{"compound": "MnBe2 (10-11) surface", "space_group": "P63/mmc", "system": "top layer half a layer of Be, then 2 Be", "method": "r²SCAN", "outward relaxation of surface Be atoms relative to the slab center [Å]": -0.20}
{"compound": "YCu3O4", "space_group": "Pm-3n", "method": "r²SCAN", "mean atomic volume [Å^3/atom]": 10.9}
{"compound": "WSe2", "space_group": "C2/m", "method": "r2SCAN+rVV10", "d_min (interlayer, atom to atom) [Å]": 3.77}
{"compound": "AuAsO4", "space_group": "C2/c", "system": "Ce on Au's site, in equilibrium with the phases into which the crystal would decompose", "method": "r2SCAN with HSE06 band edges", "remark": "further charges may be stable", "E_form (E_F at midgap) [eV]": 1.12}
{"compound": "Ge-I", "system": "defect pair of substitutional B and substitutional B", "method": "HSE", "remark": "shallow levels aren't counted", "most favorable charge state for all E_F from VBM to CBM [e]": -2}
{"compound": "AgBi2Se3Cl", "space_group": "P21/m", "system": "substitutional Er on the Bi site, site 2e, (x, y, z) = (0.19, 0.25, 0.93), μ limit with the lowest defect E_form", "method": "r2SCAN+rVV10 with HSE06 band edges", "defect formation energy at the valence band maximum (q = 0) [eV]": 0.87}
{"compound": "Na3ScF6", "space_group": "P21/c", "system": "F self-interstitial", "method": "DD-RSH-CAM", "donor level (0/+) above E_v [eV]": 3.10, "donor level (0/+) below E_c [eV]": 10.83, "acceptor level (-/0) above E_v [eV]": 5.45, "acceptor level (-/0) below E_c [eV]": 8.48}
{"compound": "rhombohedral Bi2Te3", "system": "substitutional Cr on the Bi site", "method": "r2SCAN+rVV10 with HSE06 band edges", "acceptor level (-/0) above E_v [eV]": 0.84, "acceptor level (-/0) below E_c [eV]": 0.02}
{"compound": "alpha-Al2O3", "space_group": "R-3c", "system": "Cl on O's site next to F on O's site", "method": "HSE", "remark": "a lower state of Cl_O–F_O(+3) may be missing", "binding energy of the complex (energy cost of separating the pair) for (Cl_O-F_O) (q = +3) from Cl_O (q = +1) + F_O (q = +1) + h⁺ [eV]": 0.25}
{"compound": "D8m Mo5Si3", "system": "dilute solid solution of aluminum", "method": "r²SCAN", "remark": "it replaces Si", "solution energy E_sol at solute saturation [eV]": 0.24, "solute-induced volume change [Å³ per solute atom]": 2.4}
{"compound": "NaTlBeF4", "space_group": "P21/m", "method": "HSE", "theoretical E_g (1L) [eV]": 6.36}
{"compound": "Sc4Ni2IrCu (10-11) surface", "space_group": "R-3m", "system": "top layer Cu, then Sc and, on the other side, top layer Sc, then Ni, Sc and Ir", "method": "r²SCAN", "average surface energy [J m⁻²]": 1.72, "mean tensile surface stress τ (in-plane average) [N/m]": 1.4}
{"compound": "La(SO4)Cl (010) surface", "space_group": "P21/c", "system": "top layer O (out of SO2), then Cl, SO (out of SO2), O, O, La, La, O, O and SO2", "method": "r²SCAN", "surface energy γ [J m⁻²]": 0.63}
{"compound": "ZnBr2", "space_group": "I41/acd", "system": "interstitial Cu", "method": "r2SCAN+rVV10 with HSE06 band edges", "luminescence band width at 300 K for capture of a hole by the defect with charge -1 [eV]": 0.50}
{"compound": "BaTi2O5 (010) surface", "space_group": "C2/m", "system": "top layer BaTi2O5, then BaTi2O5, from the bulk band edges", "method": "r²SCAN", "electron affinity (EA) [eV]": 3.11}
{"compound": "alpha-Bi2O3", "system": "substitutional C on the O site, on the 4e position, fractional coordinates 0.28, 0.2, 0.21", "method": "r2SCAN with HSE06 band edges", "remark": "further charges may be stable", "transition level (3+/4+) above E_v [eV]": 1.16, "transition level (3+/4+) below E_c [eV]": 2.21, "triple donor level (2+/3+) above E_v [eV]": 1.50, "triple donor level (2+/3+) below E_c [eV]": 1.87, "transition level (2-/2+) above E_v [eV]": 1.83, "transition level (2-/2+) below E_c [eV]": 1.54}